- Al (space group Fm$\bar{3}$m), step edge parallel to [011] between (100) terraces, no reconstruction, monolayer-high: LDA on rescaled PBEsol geometries (remark: the same calculation in r2SCAN+rVV10 missed its lab check; not converged with the slab's thickness or the k-mesh) isolated-step energy per unit length (extrapolated from terrace widths of 4.3 to 15.6 Å) 43.9 meV/Å
- NiAl (space group Pm$\bar{3}$m), step edge parallel to [001] between (110) terraces, no reconstruction, monolayer-high: PBEsol (remark: the same calculation in r2SCAN+rVV10 missed its lab check) isolated-step energy per unit length (extrapolated from terrace widths of 6.1 to 14.2 Å) 97.7 meV/Å